| Compound | Symmetry | Method | Remark | net spin moment [μ_B/atom] |
|---|---|---|---|---|
| Ba$_{4}$CoS$_{5}$ | Pca2$_{1}$, no. 29 | DFT (r2SCAN) | - | 0.00 |
| BaLaV2O6 | P4/nmm | hybrid DFT (HSE06) | the magnetic order is undecided | 0.00 |
| Mn$_{3}$PdF$_{8}$ | R$\bar{3}$, no. 148 | hybrid DFT (HSE06) | - | 1.08 |
| PtHfIrO$_{6}$ | P2$_{1}$/c, no. 14 | r2SCAN+rVV10 | - | 0.02 |
| CuMnOSe | P21/c | r2SCAN+rVV10 | - | 0.00 |
| YMnBO$_{5}$ | P$\bar{1}$, no. 2 | r2SCAN+U | - | 0.00 |
| CsK$_{2}$CuGe$_{4}$ | Pnma, no. 62 | DFT (r2SCAN) | - | 0.00 |
| BaMg$_{2}$In$_{2}$N$_{4}$ | I4$_{1}$/a, no. 88 | DFT (r2SCAN) | - | 0.00 |
| SnNb$_{2}$O$_{7}$ | C2/c, no. 15 | r2SCAN+rVV10 | - | 0.00 |
| Mg$_{2}$CoSe$_{3}$ | Imm2, no. 44 | r2SCAN+rVV10 | - | 0.00 |
| Mo2CoNiPt3 | Imm2 | DFT (r2SCAN) | the magnetic order is undecided | 0.44 |
| Y$_{3}$InN$_{4}$ | P2/c, no. 13 | DFT (r2SCAN) | - | 0.00 |
| Zn$_{2}$FeScO$_{5}$ | P6$_{3}$mc, no. 186 | r2SCAN+U | - | 0.00 |
| Sr$_{2}$AgGe | Amm2, no. 38 | r2SCAN+rVV10 | the magnetic order is undecided | 0.06 |
| Cu$_{3}$RuO$_{5}$ | P2/m, no. 10 | DFT (r2SCAN) | the magnetic order is undecided | 0.00 |
| KLaGe | Pnma | DFT (r2SCAN) | - | 0.00 |
| ScGa$_{3}$O$_{3}$ | P2$_{1}$/m, no. 11 | DFT (r2SCAN) | - | 0.00 |
| rutile manganese dioxide | - | DFT (r2SCAN) | - | 0.00 |
| VO (vanadium monoxide) | Pmmn, no. 59 | DFT (r2SCAN) | - | 0.00 |
| Rh$_{3}$F$_{4}$ | P$\bar{3}$, no. 147 | DFT (r2SCAN) | the magnetic order is undecided | 0.08 |
| Pb$_{3}$Se$_{4}$ | I2$_{1}$2$_{1}$2$_{1}$, no. 24 | r2SCAN+rVV10 | - | 0.00 |
| Li$_{3}$MnAl$_{2}$NbO$_{7}$ | P3m1, no. 156 | r2SCAN+U | - | 0.00 |
| Sr$_{2}$TeO$_{5}$ | Pnnm, no. 58 | DFT (r2SCAN) | - | 0.00 |
| In$_{3}$Mo$_{4}$N$_{8}$ | Pmma, no. 51 | DFT (r2SCAN) | - | 0.00 |
| LiHoCdP2 | P-3m1 | DFT (r2SCAN) | 4f moments left out | 0.00 |
| Ni$_{2}$Rh$_{2}$O$_{5}$ | C2/m, no. 12 | r2SCAN+U | - | 0.00 |
| Fe$_{2}$ScSbS$_{5}$ | P$\bar{1}$, no. 2 | r2SCAN+rVV10 | - | 0.03 |
| CaFeIn | P2/m | DFT (r2SCAN) | the magnetic order is undecided | 0.88 |
| cubic BZO | Pm$\bar{3}$m, no. 221 | DFT (r2SCAN) | - | 0.00 |
| Cu2SiS3 | Cmc21 | DFT (r2SCAN) | - | 0.00 |
| Ir$_{2}$WO$_{6}$ | P4$_{2}$/mnm, no. 136 | HSEsol | - | 0.00 |
| PdIn2SiSe6 | P31 | r2SCAN+rVV10 | - | 0.00 |